First-principles data

1. tungstic oxide (P21/c, No. 14): HSE06 calculated least direct gap 3.11 eV, calculated band gap with spin-orbit coupling 3.09 eV; vs measured: WO3 (monoclinic, P21/c): band gap = 2.8 eV; WO3 (phase not stated): band gap = 2.6 eV (direct)
2. diruthenium phosphide (Pnma, No. 62), (100) surface: r2SCAN surface energy 2.2 J/m2
3. GeNiPr (Pnma, No. 62): r2SCAN bulk modulus 71 GPa
4. Ag2CdSiTe4 (I-4, No. 82): HSE06 calculated least direct gap 1.48 eV
5. Al3GaP4 (P-43m, No. 215): HSE06 calculated least direct gap 2.31 eV, density 2.78 g/cm³, energy above competing phases 3 meV/atom
6. C4Nb3Zr (R-3m, No. 166), (01-18) surface: r2SCAN+rVV10 work function 3.5 eV
7. IrTiZn (P-3m1, No. 164): r2SCAN formation energy -0.6 eV/atom
8. Al2La3Pd6 (Im-3m, No. 229): r2SCAN formation energy -0.9 eV/atom
9. AsBiTe3 (P21/m, No. 11): r2SCAN+rVV10, without spin-orbit coupling, over all directions mean electron effective mass 0.24 m_e
10. Co4LaTh (F-43m, No. 216), no spin: r2SCAN volume 15 Å³/atom
11. barium zinc tantalum oxide (P-3m1, No. 164): DD-r2SCANH with spin-orbit coupling calculated band gap 5.8 eV
12. orthorhombic neodymium manganite: HSE06 density 6.82 g/cm³, energy above competing phases -57 meV/atom
13. As2Pb2S5 (P21, No. 4): r2SCAN+rVV10 net magnetic moment 0.0 μB/atom
14. BeIr2Tb2 (C2/c, No. 15), V_Tb^× defect, Tb-rich: r2SCAN formation energy 3.3 eV
15. Bi2La2O12Ti3 (Pc, No. 7): r2SCAN net magnetic moment 0.0 μB/atom
16. As3Ca5HO13 (P63, No. 173): HSE06 calculated least direct gap 6.18 eV
17. LuAP (lutetium orthoaluminate): r2SCAN density 8.34 g/cm³, energy above competing phases 9 meV/atom, cohesive energy 6.87 eV/atom; vs measured: density = 8.34 g/cm³ (perovskite, single crystal)
18. AgLa2N (Cmcm, No. 63), (151) surface: r2SCAN surface energy 0.8 J/m2
19. CsS2Yb (P63/mmc, No. 194): r2SCAN+rVV10 formation energy -1.9 eV/atom
20. HfPt2Zn4 (I4/mmm, No. 139): r2SCAN density 12.89 g/cm³, cohesive energy 3.74 eV/atom, states at Fermi level 0.378 per eV per atom
21. CCeCo2Ge (Cmcm, No. 63), (112) surface: r2SCAN work function 3.5 eV
22. As2EuNi4 (P42/mnm, No. 136): r2SCAN+rVV10 volume 14 Å³/atom
23. FeTaTe3 (P21/m, No. 11), (100) surface: r2SCAN+rVV10 ionization energy 4.7 eV
24. wurtzite mercuric telluride: HSE06+D3 calculated band gap 0.1 eV; vs measured: HgTe (F-43m): band gap = 0.0 eV (300 K)